Simulation summary

Compound, Symmetry, System, Method, Result, experiment
zinc(II) sulfide, P3m1, at 6 GPa, WC, computed minimum direct band gap 2.159 eV, "ZnS (zincblende, F-43m) at ambient pressure: band gap 3.7 eV (300 K)"
ULi4Rb2O6, P-3m1, -, MACE-MPA-0 (machine-learned potential), ΔEf -2.27 eV/atom, -
C10H24N2NiO6, C2, at 3 GPa, HSE06, computed VBM–CBM gap 5.48 eV, -
Cr3Al4, I4/mmm, -, PET-OMat-S (machine-learned potential), shear modulus (VRH average) 82.47 GPa; E_VRH 206.6 GPa; elastic constant C11 229.0 GPa; elastic constant C12 110.4 GPa; elastic constant C13 103.8 GPa; elastic constant C33 171.8 GPa, -
SrBa2I6, P-62m, "+1.6% uniaxial strain along [11-20], other dimensions held", HSE06, mean nearest-neighbour distance 3.546 Å; minimum distance from Ba to its nearest neighbors 3.511 Å; longest center-to-vertex distance in the Ba coordination polyhedron 3.811 Å, -
WTe3, Cmcm, -, LDA, electronic DOS in a window of about ±0.2 eV centered on the Fermi energy 0.390 states/eV per atom, -
Al3Ga2InP6, P3m1, -, r²SCAN, ΔEf -0.58 eV/atom, -
Al4ZrGeS10, Amm2, +0.5% biaxial strain in the (100) plane, PBEsol, V/N 20.6 Å³ per atom, -